{"formula": "Si (silicon)", "sg": "#227", "case": "under a constant hydrostatic pressure of 8 GPa, in shear on (111) along [11-2], other stresses relaxed, stress and strain counted from the hydrostatic state", "xc": "DFT-r2SCAN", "minimum eigenvalue of the acoustic tensor at 24.5% shear strain [GPa]": 7.1}